Simulation summary

At the r²SCAN level, Y3CoAg2 in Cmmm shows a mean atomic volume of 22.5 Å³/atom.